First-principles data

amorphous Si–Y–B–O (17.9 at.% Si, 10.9 at.% Y, 7.7 at.% B and 63.6 at.% O) | r2SCAN with HSE06's shift (remark: a learned potential made the glass) | calculated optical band gap (Tauc): 6.641 eV | RI at 633 nm: 1.652
amorphous Ge31Sb31Se38 | r2SCAN with HSE06's shift (remark: a learned potential made the glass; this method failed a lab check: Tauc gap, between like materials) | calculated optical band gap (Tauc): 0.603 eV
amorphous Si–K–Ca–O (24 at.% Si, 8.4 at.% K, 7.6 at.% Ca and 59.9 at.% O) | r2SCAN with HSE06's shift (remark: a learned potential made the glass) | calculated optical band gap (Tauc): 6.214 eV | RI at 633 nm: 1.541
amorphous In–Sn–W–O (21.9 at.% In, 8.5 at.% Sn, 4.9 at.% W and 64.7 at.% O) | r2SCAN with HSE06's shift (remark: a learned potential made the glass) | calculated optical band gap (Tauc): 3.028 eV | RI at 633 nm: 2.114
amorphous Si–Y–O (24.6 at.% Si, 10.5 at.% Y and 64.9 at.% O) | r2SCAN with HSE06's shift (remark: a learned potential made the glass) | calculated optical band gap (Tauc): 6.690 eV | RI at 633 nm: 1.635
amorphous Si54Al31Zr8Ca7 oxynitride with 48% N | r2SCAN with HSE06's shift (remark: a learned potential made the glass) | calculated optical band gap (Tauc): 4.058 eV | RI at 633 nm: 1.869
amorphous Ti–Hf–Mg–O (18.9 at.% Ti, 9.6 at.% Hf, 7.1 at.% Mg and 64.3 at.% O) | r2SCAN with HSE06's shift (remark: a learned potential made the glass) | calculated optical band gap (Tauc): 4.237 eV | RI at 633 nm: 2.181
amorphous As29Se38Te33 | r2SCAN with HSE06's shift (remark: a learned potential made the glass; this method failed a lab check: Tauc gap, between like materials) | calculated optical band gap (Tauc): 1.004 eV
amorphous GeTeSe (atomic ratio Ge:Te:Se = 22:62:16) | r2SCAN with HSE06's shift (remark: a learned potential made the glass; this method failed a lab check: Tauc gap, between like materials) | calculated optical band gap (Tauc): 0.605 eV
amorphous Al–B–O–N (31.7 at.% Al, 12.3 at.% B, 35.8 at.% O and 20.1 at.% N) | r2SCAN with HSE06's shift (remark: a learned potential made the glass) | calculated optical band gap (Tauc): 5.101 eV | RI at 633 nm: 1.796
amorphous Sn–In–O (26.7 at.% Sn, 8 at.% In and 65.3 at.% O) | r2SCAN with HSE06's shift (remark: a learned potential made the glass) | calculated optical band gap (Tauc): 2.145 eV | RI at 633 nm: 2.092
amorphous Si–Mg–Y–O (26.2 at.% Si, 5.4 at.% Mg, 4.3 at.% Y and 64.2 at.% O) | r2SCAN with HSE06's shift (remark: a learned potential made the glass) | calculated optical band gap (Tauc): 6.530 eV | RI at 633 nm: 1.573